Simulation summary

Formula; Case; Method; Remark; Mean effective coordination number of Si; Mean bond length of Si [Å]; Mean Bader charge of Si [e]; Mean number of cations bound to N; Mean bond length of N [Å]; Mean Bader charge of N [e]
freestanding 6-cation-layer (100) slab cleaved from bulk C2/m β-Ga2O3; indexed on a 12.2 × 3.0 × 5.8 Å cell, 2×1 cell, bare, doped with 1 Si for Ga and 1 N for O per 35 Å² cell, dopants in the second cation layer; r2SCAN+rVV10; not checked against measurements; 4.0; 1.685; 3.18; 4; 1.940; -1.89